crystal & symmetry & case & theory & result \\
\hline
lithium nitridovanadate (Li$_7$VN$_4$) & P4$_2$/nmc & at a temperature of 300 K & r²SCAN & a-axis phonon thermal conductivity κ$_{ph}$ 5.3 W/m·K; κ$_L$,b 5.3 W/m·K; lattice thermal conductivity κ$_l$ in the c direction 6.6 W/m·K \\
chopinite magnesium phosphate & - & at a temperature of 300 K & r²SCAN & a-axis phonon thermal conductivity κ$_{ph}$ 6.5 W/m·K; κ$_L$,b 9.9 W/m·K; lattice thermal conductivity κ$_l$ in the c direction 7.0 W/m·K \\
Mn1 O6 Sr1 Te1 & P312 & at a temperature of 600 K & r²SCAN+U & a-axis phonon thermal conductivity κ$_{ph}$ 6.0 W/m·K; κ$_L$,b 6.0 W/m·K; lattice thermal conductivity κ$_l$ in the c direction 2.8 W/m·K \\
Sr2VS4 & Pnn2 & at 300 K & r²SCAN+rVV10 & κ$_L$ 0.69 W/m·K; isotopically pure lattice thermal conductivity 0.69 W/m·K; lattice thermal conductivity including grain-boundary scattering (100 nm grains) 0.59 W/m·K; thermal diffusivity α (lattice only) 0.46 mm²/s; isochoric heat capacity per unit volume 1.49 MJ/(m³ K); anharmonic linewidth/frequency (heat-capacity-weighted, %) 3.9 \\
Ca6 Se8 Zr1 & Fm$\bar{3}$m & at a temperature of 300 K & r²SCAN+rVV10 & κ$_L$ 4.7 W/m·K; isotopically pure lattice thermal conductivity 4.9 W/m·K; lattice thermal conductivity including grain-boundary scattering (100 nm grains) 3.3 W/m·K; thermal diffusivity α (lattice only) 3.2 mm²/s; isochoric heat capacity per unit volume 1.47 MJ/(m³ K); anharmonic linewidth/frequency (heat-capacity-weighted, %) 1.1 \\
MgHg2Te3 & Cc & at 300 K & r²SCAN+rVV10 & κ$_L$ 0.43 W/m·K; isotopically pure lattice thermal conductivity 0.44 W/m·K; lattice thermal conductivity including grain-boundary scattering (100 nm grains) 0.34 W/m·K; thermal diffusivity α (lattice only) 0.37 mm²/s; isochoric heat capacity per unit volume 1.17 MJ/(m³ K); anharmonic linewidth/frequency (heat-capacity-weighted, %) 7.6 \\
Mg2Ga2Se4S & P-3m1 & at 600 K & r²SCAN+rVV10 & κ$_L$ 2.2 W/m·K; isotopically pure lattice thermal conductivity 2.2 W/m·K; lattice thermal conductivity including grain-boundary scattering (100 nm grains) 1.8 W/m·K; thermal diffusivity α (lattice only) 1.2 mm²/s; isochoric heat capacity per unit volume 1.81 MJ/(m³ K); anharmonic linewidth/frequency (heat-capacity-weighted, %) 6.0 \\
double perovskite Ba2ScNbO6 & Fm-3m & at 300 K & r²SCAN & κ$_L$ 7.0 W/m·K; isotopically pure lattice thermal conductivity 7.0 W/m·K; lattice thermal conductivity including grain-boundary scattering (100 nm grains) 5.0 W/m·K; thermal diffusivity α (lattice only) 2.9 mm²/s; isochoric heat capacity per unit volume 2.43 MJ/(m³ K); anharmonic linewidth/frequency (heat-capacity-weighted, %) 2.2 \\